First-principles data

compound  symmetry  system  theory  remark  result
LaCuOSe  P4/nmm  -  DFT-PBEsol  -  me* 0.55 m_0
SrCaTi2O6  Fm-3m, no. 225  -  SCAN  -  heat of formation -3.49 eV atom⁻¹
TiGaCl6  R3, no. 146  -  rVV10  -  heat of formation -1.53 eV atom⁻¹
W2MoS6  P3m1, no. 156  +1.5% isotropic strain within the (0001) plane  GFN1-xTB (tight binding)  doubtful: it relaxed to a cell whose proportions differ from the given one's by over 8%  softest optical mode frequency at q = 0 (negative if unstable) 20.32 cm⁻¹
WMoSe3Te  -  sheet  HSE06@PBE  doubtful  IP 5.41 eV
RuMn  Pm-3m  -  PET-OMat-S (machine-learned potential)  -  polycrystalline longitudinal sound velocity 6.141 km/s; aggregate shear-wave velocity VS 3.286 km/s; Debye temperature from elastic constants 459.9 K
GeBi2Te4  R-3m, no. 166  +1% isotropic strain within the (0001) plane  GFN1-xTB (tight binding)  -  E_strain 1.059 meV atom⁻¹; mean biaxial stress (tension positive) 0.610 GPa
CP2  Pa-3, no. 205  -  MACE-MPA-0 (machine-learned potential)  -  average volume per atom 12.2 Å³ per atom
Ba2TiVS6  P-3m1, no. 164  -1% isotropic strain within the (0001) plane  DFT-PBEsol  -  net spin moment 0.03 Bohr magnetons per atom
WMo3SSe7  -  two-dimensional crystal, in-plane εxx = εyy = +1%  WC  doubtful  IP 5.52 eV
As2SiTeO8  Pm, no. 6  -  MS2  doubtful: it includes the strain energy of another functional's geometry  heat of formation -1.34 eV atom⁻¹
BaLiAgGeSe4  I-4, no. 82  -  DFT-PBEsol  -  softest optical mode frequency at q = 0 (negative if unstable) 38.12 cm⁻¹
Sr3As4  Fdd2, no. 43  -  HSE06@PBE  -  calculated bandgap energy 1.10 eV
Ba2TiPbO6  P4/mmm, no. 123  -  SevenNet-l3i5 (machine-learned potential)  without LO-TO splitting  highest phonon wavenumber at q = 0 (without LO–TO splitting) 628 cm⁻¹
SnSi3  R3m  -  DFT-PBEsol  -  average volume per atom 23.3 Å³ per atom
MnGe3S2Se2  Imm2, no. 44  -  DFT-PBE  -  ρ_calc 4.943 g/cc; average distance from each atom to its closest neighbor 2.616 Å; unit cell dimension a 5.488 Å; lattice parameter b 5.522 Å; unit-cell edge length c 10.97 Å; mean distance between the manganese site and the 5 closest atoms 2.708 Å
K2ReI6  Fm-3m, no. 225  -  DFT (r2SCAN)  doubtful: it includes the strain energy of another functional's geometry  heat of formation -0.95 eV atom⁻¹
CO2  P42/mnm, no. 136  -  PBE0  -  calculated bandgap energy 2.85 eV
SbFeO3  R3c, no. 161  -  PET-OMat-S (machine-learned potential)  not the ground state  GH 21.34 GPa; E_Hill 56.63 GPa; single-crystal elastic constant C11 153.9 GPa; single-crystal elastic constant C12 65.68 GPa; single-crystal elastic constant C13 1.44 GPa; single-crystal elastic constant C33 88.65 GPa
Ge2SiC  P3m1, no. 156  0.5 GPa  rev-vdW-DF2  -  near-Fermi-level density of states (DOS, window half-width ≈ 0.2 eV) 0.422 states/eV per atom; average band velocity magnitude at EF 6.158 10⁵ m/s
Ge2InGaTe5  P3m1  +0.75% biaxial strain in the (0001) plane  rev-vdW-DF2  -  unit cell dimension a 4.226 Å; unit-cell edge length c 16.56 Å; ρ_calc 6.272 g/cc; average distance from each atom to its closest neighbor 2.896 Å; shortest center-to-vertex distance in the Ga coordination polyhedron 2.773 Å; maximum first-shell Ga–neighbour separation r_max 2.773 Å
cuprite Cu2O  -  +1.5% uniaxial strain parallel to [110]  MACE-MPA-0 (machine-learned potential)  -  E_strain 0.208 meV atom⁻¹; longitudinal stress in uniaxial tension (+) or compression (−) 0.338 GPa
TiVO4  P-421m, no. 113  -  DFT-PBE  -  calculated bandgap energy 0.00 eV
Nb4TaN5  R-3m, no. 166  -  DFT-PBEsol  -  near-Fermi-level density of states (DOS, window half-width ≈ 0.2 eV) 0.451 states/eV per atom